Calculated properties

Formula & Space group & measured & Method & E$_{form}$ [eV atom⁻¹] \\
\hline
MgTiAu2 & Fm-3m & - & r²SCAN & -0.50 \\
chalcopyrite ZnSiSb$_{2}$ & - & - & r²SCAN+rVV10 & 0.00 \\
In$_{5}$Co$_{13}$Sc$_{36}$ & C2/m & - & r²SCAN & -0.27 \\
CoMoB & Pnma & - & r²SCAN & -0.38 \\
VCaSi$_{2}$O$_{6}$ & C2/c & - & r²SCAN+U & -3.07 \\
Rh$_{2}$Sr$_{2}$Sb & C2/c & - & r²SCAN+rVV10 & -0.67 \\
ZrNa$_{2}$Cl$_{6}$ & R$\bar{3}$ & ZrNa2Cl6 (P-3m1): formation enthalpy = -2.113 eV/atom (298 K) & HSE06+D3 & -2.08 \\
AlGa$_{7}$Se$_{20}$ & Cm & - & rev-vdW-DF2 & -0.41 \\
SnO2 & Pbcn & SnO2 (tetragonal, P42/mnm): formation enthalpy = -580.7 kJ/mol (298 K) & r²SCAN & -1.86 \\
Y2Ni2Cu15 & R-3m & - & r²SCAN & -0.12 \\
InSe$_{3}$ & P1 & - & r²SCAN+rVV10 & -0.36 \\
GaNi$_{27}$Si$_{26}$ & Pm$\bar{3}$m & - & r²SCAN & -0.25 \\